compound	space group	system	theory	energy of formation [eV per atom]	experimental value
SnPt2Sc2	Immm, No. 71	-	DFT (r2SCAN)	-1.06	-
NaCsSiAs2	Cmme, No. 67	-	DFT (PBE)	-0.44	-
CoNa2TeO6	R3, No. 146	-	r2SCAN+U	-1.45	-
Rb3P	Fm-3m	-	DFT (r2SCAN)	-0.24	-
Li6NICl2	C2/m, No. 12	-	hybrid DFT (HSE06)	-1.20	-
Ca6Sb3As	R-3c, No. 167	-	r2SCAN+rVV10	-1.21	-
Ta2SrTl2O7	I4/mmm, No. 139	-	r2SCAN+rVV10	-2.70	-
InAgF4	I-4m2, No. 119	-	DFT (PBE)	-1.98	-
Hg6Si3Te11	P1, No. 1	treated as non-magnetic	DFT (r2SCAN)	-0.11	-
HgTl2GeS4	I-42m, No. 121	-	r2SCAN+rVV10	-0.43	-
Ag2SiTe3	Imm2, No. 44	-	DFT (r2SCAN)	-0.08	-
NiCr2O4	P2/m	-	r2SCAN+U	-1.94	NiCr2O4 (phase not stated): formation enthalpy -1374.1 kJ/mol, or -2.0345 eV/atom (298 K)
In4IrMgLa	P4/mmm, No. 123	-	DFT (r2SCAN)	-0.47	-
BaSeO4	Cmcm	-	DFT (r2SCAN)	-1.84	BaSeO4 (Pnma): formation enthalpy -1144 kJ/mol (single crystal, 298 K, solution calorimetry)
IrNiSr2O6	Fm-3m, No. 225	-	DFT (PBE)	-1.62	-
BiK3F6	P2_1/c, No. 14	-	r2SCAN+rVV10	-2.87	-